DFT results

## PdCa₂P₂ (space group C2/m)
DFT-r2SCAN results
states at the Fermi level per eV per atom of its element (Ca 3d): 0.23
states at the Fermi level per eV per atom of its element (Pd 4d): 0.055
states at the Fermi level per eV per atom of its element (P 3p): 0.13

## Ag3OsBr6Cl2 (space group C2/m)
r2SCAN+rVV10 results
states at the Fermi level per eV per atom of its element (Ag 4d): 0.12
states at the Fermi level per eV per atom of its element (Os 5d): 0.43
states at the Fermi level per eV per atom of its element (Br 4p): 0.082
states at the Fermi level per eV per atom of its element (Cl 3p): 0.12

## La4Pt2I3 (space group P-3m1)
r2SCAN+rVV10 results
states at the Fermi level per eV per atom of its element (La 5d): 1.08
states at the Fermi level per eV per atom of its element (La 4f): 0.13
states at the Fermi level per eV per atom of its element (Pt 5d): 0.056
states at the Fermi level per eV per atom of its element (I 5p): 0.066

## Al₅Ti₂Y (space group I4/mmm)
DFT-r2SCAN results
states at the Fermi level per eV per atom of its element (Y 4d): 0.43
states at the Fermi level per eV per atom of its element (Ti 3d): 1.08
states at the Fermi level per eV per atom of its element (Al 3p): 0.16

## GaYCa (space group Pnma)
DFT-r2SCAN results
states at the Fermi level per eV per atom of its element (Ca 3d): 0.060
states at the Fermi level per eV per atom of its element (Y 4d): 0.11
states at the Fermi level per eV per atom of its element (Ga 4s): 0.001
states at the Fermi level per eV per atom of its element (Ga 4p): 0.046

## Mo₅Ge₃ (space group I4/mcm)
DFT-r2SCAN results
states at the Fermi level per eV per atom of its element (Mo 4d): 0.78
states at the Fermi level per eV per atom of its element (Ge 4s): 0.006
states at the Fermi level per eV per atom of its element (Ge 4p): 0.062

## Ga₄IrRu₂Sr (space group R-3m)
DFT-r2SCAN results
states at the Fermi level per eV per atom of its element (Sr 4d): 0.24
states at the Fermi level per eV per atom of its element (Ru 4d): 0.99
states at the Fermi level per eV per atom of its element (Ir 5d): 0.59
states at the Fermi level per eV per atom of its element (Ga 4s): 0.019
states at the Fermi level per eV per atom of its element (Ga 4p): 0.20

## Sb₂AsSe (space group Cm)
r2SCAN+rVV10 results
states at the Fermi level per eV per atom of its element (Sb 5s): 0.027
states at the Fermi level per eV per atom of its element (Sb 5p): 0.38
states at the Fermi level per eV per atom of its element (As 4s): 0.027
states at the Fermi level per eV per atom of its element (As 4p): 0.13
states at the Fermi level per eV per atom of its element (Se 4p): 0.20